Simulation summary

Crystal  Space group  Functional  Remark  Phonon-limited resistivity at 673 K (along a) [μΩ cm]  Phonon-limited resistivity at 673 K (along c) [μΩ cm]  Phonon-limited resistivity at 673 K (averaged over directions) [μΩ cm]
hexagonal close-packed Pb  -  PBEsol + Boltzmann transport  the phonons aren't converged; the lattice has imaginary phonons at 295 K in one or more functionals; the mean free path is too short for Boltzmann transport to be reliable  35.5  30.5  33.7
RhTe  P63/mmc  r2SCAN + spin-orbit coupling + Boltzmann transport  the same calculation in r2SCAN missed its lab check  67.6  57.6  63.9
LuPd$_{2}$Si$_{2}$  I4/mmm, tetragonal  r2SCAN + spin-orbit coupling + Boltzmann transport  the same calculation in r2SCAN missed its lab check  54.3  23.5  37.8
SrPd$_{5}$  P6/mmm, hexagonal  PBEsol + Boltzmann transport  the same calculation in r2SCAN missed its lab check  46.3  35.9  42.2
HfCo2Si2  I4/mmm  r2SCAN + Boltzmann transport  this method missed its lab check  45.1  18.4  30.4